Computed values

We ran DFT-r2SCAN on GaInNSb(1 0 0) surface [#31] (thickness t = 9.6 Å) and found that its surface energy γ is 0.30 J/m2.
We ran DFT-r2SCAN on WYN₃ [#40] and found that its theoretical minimum direct band gap is 2.026 eV.
We ran PET-OMat-S (machine-learned potential) on an iridium-on-rhodium substitution in Rh₂RuYC [#65] (on 1 of 12 sublattice sites) and found that its energy of substitution is 0.26 eV.
When InCuAuTi [#216] is calculated with DFT-PBEsol, the C44 is 73.53 GPa and the Poisson's ratio (Voigt–Reuss–Hill average) is 0.402.
We ran EAM (force field) on Cu₃Co₇ [#38] and found that its modulus of rigidity (Hill average) is 63.42 GPa, its polycrystalline Young's modulus (Hill) is 168.1 GPa, its ω_max(Γ) of the simulation cell is 307.1 cm^-1, its Poisson's ratio (Voigt–Reuss–Hill average) is 0.325, its v_L (polycrystal) is 5.264 km/s and its polycrystalline shear wave velocity is 2.679 km/s.
When a silicon-on-arsenic substitution in In₄NPAs₂ [#111] (on 1 of 8 sublattice sites) is calculated with DFT-r2SCAN, the energy of substitution is 1.77 eV.
We ran DFT-PBEsol on Pt₄Fe(1 1 0) surface [#87] (thickness t = 8.7 Å) and found that its total magnetic moment per atom is 0.79 Bohr magnetons per atom.
When ZnGdAsO(1 0 0) surface [#129] (thickness t = 7.9 Å) is calculated with DFT-PBEsol, the E_vac − E_CBM is 3.01 eV.
We ran MACE-MPA-0 (machine-learned potential) on Bi₃Te₄ [#65] and found that its volume per atom is 37.1 Å³ per atom.
When ScYSb₂ [#59] is calculated with r2SCAN+rVV10, the DOS near E_F (about ±0.2 eV) is 0.118 states/eV per atom.
When BiSr₂F₂(1 0 1) surface [#139] (thickness t = 3.9 Å) is calculated with DFT-PBEsol, the surface energy γ is 0.58 J/m2.
We ran v2-sregTM on an atomically thin sheet of PtVS₄ [#12] (thickness 1 layer) and found that its work function Φ is 6.08 eV.
When a neutral Si vacancy (site 2 of 6) in SnSi6 [C2/m] (42-atom cell) is calculated with DFT-r2SCAN, the mean outward displacement of first-shell atoms from the defect site is -0.235 angstrom and the largest displacement magnitude among host-lattice atoms is 0.449 angstrom.
We ran DFT (LDA) on cubic boron monoarsenide (remark: doubtful: it includes the strain energy of another functional's geometry) and found that its E_form is -0.03 eV per atom.
When a copper-on-magnesium substitution (site 1 of 2) in β-magnesium molybdate (on 1 of 4 sublattice sites) is calculated with DFT-PBEsol, the energy of substitution is 5.41 eV.
We ran DFT-HSE06 on a neutral lead-on-zinc antisite in Zn₂Pb₃S₅ [#12] (pure-element reservoirs, 30-atom supercell) (remark: doubtful: it includes the strain energy of another functional's geometry) and found that its energy of formation is 0.27 eV.